First-principles data

formula  symmetry  case  theory  remark  surface energy σ [J m⁻²]
AlZnPtRu  F4̄3m  (110) surface plane, thickness t = 17.0 Å  GGA-PBEsol  -  2.18
In2Ga3As3Sb2  Cm  (010) surface, 4.2 Å film  vdW-DF2  doubtful: it includes the strain energy of another functional's geometry  0.32
ZnAuTi₄  P4/mmm  (110) surface plane, thickness t = 8.5 Å  BLYP  doubtful: it includes the strain energy of another functional's geometry  1.70
TiZrSiGe  Pm  (010) surface plane, thickness t = 9.2 Å  vdW-DF3-opt2  doubtful: it includes the strain energy of another functional's geometry  1.86
RbMgSb  P4/nmm  (100) surface, 7.3 Å film  PET-OMAD-S (machine-learned potential)  -  0.44
In₄PtSr  Cmcm  (110) surface plane, thickness t = 13.2 Å  HSE  doubtful: it includes the strain energy of another functional's geometry  0.82
CoRh  P3̄m1  (101̄0) surface plane, thickness t = 11.3 Å  GGA-PBEsol  -  2.59
AgCsTeS₃  P2₁/c  (001) surface plane, thickness t = 12.2 Å  GGA-PBEsol  -  0.50
CaTa2O6  C2/m  (010) surface, 7.6 Å film  r²SCAN  -  1.06
Cr2Al3  P4132  (001) surface, 9.7 Å film  GGA-PBEsol  doubtful  2.00
AuBa₂N  R3m  (112̄0) surface plane, thickness t = 6.0 Å  HISS  doubtful: it includes the strain energy of another functional's geometry  0.48
SrNiGeN  P4/nmm  (100) surface, 7.5 Å film  r²SCAN  -  1.20
KAgF3  Pnma  (100) surface, 9.2 Å film  GGA-PBEsol  -  0.23
RhIrMnHf  F4̄3m  (110) surface plane, thickness t = 6.6 Å  r²SCAN  doubtful: it includes the strain energy of another functional's geometry  2.08
AcNaPo₂  R3̄m  (101̄0) surface plane, thickness t = 8.3 Å  GGA-PBEsol  -  0.63
MgLiFrTe₂  I4̄m2  (100) surface plane, thickness t = 6.9 Å  BEEF-vdW  doubtful: it includes the strain energy of another functional's geometry  0.46